Compound, Symmetry, System, Functional, Lattice constant a [Å], c lattice constant [Å], Average distance from the dopant site to its 6 nearest neighbors [Å], Relative variation of the volume per atom [%]
Ti₃GeO₈, "P-4m2, tetragonal", "point defect Nb_Ti (site 1 of 2), 1 out of 12", r²SCAN, 3.753, 9.646, 1.974, 0.992